HgCdTe2(100) [zincblende (110)] with a Si(110) overlayer by r2SCAN+rVV10 => work of separation 1.47 J m⁻², shortest interatomic distance across the interface 2.42 Å, dipole-induced potential shift at the interface 0.54 eV
Ge(110) with a CdP2(100) overlayer by r2SCAN+rVV10 => work of separation 1.12 J m⁻², shortest interatomic distance across the interface 2.42 Å, dipole-induced potential shift at the interface -0.74 eV